Computed values

α-aluminium oxide (space group R-3c, no. 167), point defect Hg_Al, net spin 1 μB at charge -2 and 0 μB at charge -3 by DD-r²SCAN + one-dimensional multiphonon theory with HSE06 coupling (remark: such values missed their lab check badly, and real capture can be far faster) => σn (direct multiphonon, 300 K, q = -2) 2.5e-17 cm²
silicon (Si), C_Si-Bi_Si complex, net spin 1 μB at charge 0 and 0 μB at charge -1 by r²SCAN + one-dimensional multiphonon theory with HSE06 coupling (remark: such values missed their lab check badly, and real capture can be far faster) => σn (direct multiphonon, 300 K, q = 0) 1.4e-14 cm²
gallium(III) arsenide (GaAs), point defect Rh_Ga, net spin 2 μB at charge 0 and 3 μB at charge -1 by DD-r²SCAN + one-dimensional multiphonon theory with HSE06 coupling (remark: the spin is unsure; the carrier changes its orbital on the way; from an extrapolated curve; other routes probably dominate; such values missed their lab check badly, and real capture can be far faster) => direct nonradiative multiphonon hole capture cross section at T = 300 K, initial charge state -1 5.2e-21 cm²
wurtzite GaN (space group P63mc), Al on Ga's site next to Be on Ga's site, net spin 1 μB at charge 0 and 0 μB at charge -1 by HISS + one-dimensional multiphonon theory with HSE06 coupling (remark: from an extrapolated curve; other routes probably dominate; such values missed their lab check badly, and real capture can be far faster) => direct nonradiative multiphonon hole capture cross section at T = 300 K, initial charge state -1 5.5e-17 cm²
rutile SnO2 (space group P42/mnm), Tc on Sn's site, net spin 1 μB at charge +2 and 2 μB at charge +1 by r²SCAN + one-dimensional multiphonon theory with HSE06 coupling (remark: such values missed their lab check badly, and real capture can be far faster) => direct nonradiative multiphonon hole capture cross section at T = 300 K, initial charge state +1 1.9e-19 cm²
beta-silicon nitride, Ge_Si-C_Si complex, net spin 0 μB at charge 0 and 1 μB at charge -1, in a metastable form at charge 0 by HISS + one-dimensional multiphonon theory with HSE06 coupling (remark: from an extrapolated curve; such values missed their lab check badly, and real capture can be far faster) => σn (direct multiphonon, 300 K, q = 0) 2.1e-15 cm²
tetragonal strontium titanium oxide, point defect Ru_Ti, net spin 1 μB at charge -1 and 0 μB at charge -2 by r²SCAN + one-dimensional multiphonon theory with HSE06 coupling (remark: the carrier changes its orbital on the way; depends on the cell's size; may include a distortion of the host itself; from an extrapolated curve; other routes probably dominate; such values missed their lab check badly, and real capture can be far faster) => direct nonradiative multiphonon hole capture cross section at T = 300 K, initial charge state -2 2.3e-22 cm²
β-Ga2O3 (space group C2/m), Ca on Ga's site next to interstitial H, on the Ga site with 6 O neighbours at a mean 2.00 Å, net spin 1 μB at charge +1 and 0 μB at charge 0 by HSE06 + one-dimensional multiphonon theory (remark: the host also self-traps holes; from an extrapolated curve; near or past the s-wave limit, so it only shows fast capture; such values missed their lab check badly, and real capture can be far faster) => direct nonradiative multiphonon hole capture cross section at T = 300 K, initial charge state 0 4.8e-15 cm², direct nonradiative multiphonon hole capture cross section at T = 150 K, initial charge state 0 3.8e-15 cm², direct nonradiative multiphonon hole capture cross section at T = 450 K, initial charge state 0 5.8e-15 cm², nonradiative hole capture coefficient at 300 K, direct multiphonon emission, for a centre initially in charge state 0 2.9e-08 cm³/s, activation energy of the hole capture cross section near 300 K for charge state 0 0.01 eV
aluminum nitride (AlN), point defect Cr_Al, net spin 4 μB at charge -1 and 5 μB at charge -2 by HISS + one-dimensional multiphonon theory with HSE06 coupling (remark: such values missed their lab check badly, and real capture can be far faster) => σn (direct multiphonon, 300 K, q = -1) 6.5e-18 cm²
rutile titania, substitutional vanadium impurity at the titanium site, net spin 0 μB at charge +1 and 1 μB at charge 0 by HISS + one-dimensional multiphonon theory with HSE06 coupling (remark: depends on the cell's size; from an extrapolated curve; other routes probably dominate; such values missed their lab check badly, and real capture can be far faster) => σn (direct multiphonon, 300 K, q = +1) 4.2e-18 cm²
3C-silicon carbide, point defect B_C, net spin 1 μB at charge 0 and 0 μB at charge -1 by HISS + one-dimensional multiphonon theory with HSE06 coupling (remark: other routes probably dominate; such values missed their lab check badly, and real capture can be far faster) => σn (direct multiphonon, 300 K, q = 0) 5e-22 cm²
monoclinic IGZO (InGaZnO4) (space group P2/m, no. 10), F_i-F_O complex, with its cations ordered, on the O site with 2 Ga + 2 Zn neighbours at a mean 1.99 Å, net spin 2 μB at charge +2 and 1 μB at charge +1, in a metastable form at charge +1 by HSE06 + one-dimensional multiphonon theory (remark: from an extrapolated curve; such values missed their lab check badly, and real capture can be far faster) => direct nonradiative multiphonon hole capture cross section at T = 300 K, initial charge state +1 7.9e-22 cm², direct nonradiative multiphonon hole capture cross section at T = 450 K, initial charge state +1 2.1e-20 cm², nonradiative hole capture coefficient at 300 K, direct multiphonon emission, for a centre initially in charge state +1 6.5e-15 cm³/s, activation energy of the hole capture cross section near 300 K for charge state +1 0.24 eV
hexagonal lanthanum(III) oxide (space group P-3m1, no. 164), point defect Sb_La, net spin 0 μB at charge +2 and 1 μB at charge +1, in a metastable form at charge +1 by DD-r²SCAN + one-dimensional multiphonon theory with HSE06 coupling (remark: one charge is never the lowest (negative U); one vibration describes it poorly; the host also self-traps holes; depends on where the coupling is taken; such values missed their lab check badly, and real capture can be far faster) => direct nonradiative multiphonon hole capture cross section at T = 300 K, initial charge state +1 3.2e-22 cm²
monoclinic hafnium dioxide (space group P21/c, no. 14), H_i-W_Hf complex, net spin 2 μB at charge +1 and 1 μB at charge 0, in a metastable form at charge +1 by DD-r²SCAN + one-dimensional multiphonon theory with HSE06 coupling (remark: the carrier changes its orbital on the way; one vibration describes it poorly; the carrier moves to other atoms on the way, and a lower barrier may exist; from an extrapolated curve; other routes probably dominate; near or past the s-wave limit, so it only shows fast capture; such values missed their lab check badly, and real capture can be far faster) => σn (direct multiphonon, 300 K, q = +1) 2.2e-12 cm²
HZO (HfZrO4) (space group Pc, no. 7), point defect N_O, on the O site with 1 Hf + 2 Zr neighbours at a mean 2.11 Å, net spin 0 μB at charge +3 and 1 μB at charge +2, in a metastable form at charge +2 by DD-r²SCAN + one-dimensional multiphonon theory with HSE06 coupling (remark: it has rearranged away from the named sites; a lower electronic state was found; the carrier changes its orbital on the way; one vibration describes it poorly; from an extrapolated curve; near or past the s-wave limit, so it only shows fast capture; such values missed their lab check badly, and real capture can be far faster) => σn (direct multiphonon, 300 K, q = +3) 1.3e-12 cm²
bixbyite In2O3 (space group Ia-3), Mg on In's site, on the In site with 6 O neighbours at a mean 2.19 Å, net spin 2 μB at charge +1 and 1 μB at charge 0 by r²SCAN + one-dimensional multiphonon theory with HSE06 coupling (remark: the same atoms are lower as another defect; one charge would lose its carrier to a band; the host also self-traps holes; from an extrapolated curve; such values missed their lab check badly, and real capture can be far faster) => direct nonradiative multiphonon hole capture cross section at T = 300 K, initial charge state 0 1.4e-17 cm²